According to r²SCAN, Ag2AlAu4Ba2 in #139 has a heat of formation of -0.50 eV per atom.

At the r²SCAN level, Ni3Pt in #139 shows a heat of formation of -0.09 eV per atom.

At the r²SCAN level, MnPtRhSc in #216 shows a heat of formation of -0.91 eV per atom.

According to r²SCAN, N3PaTh2 in #12 has a heat of formation of -1.75 eV per atom.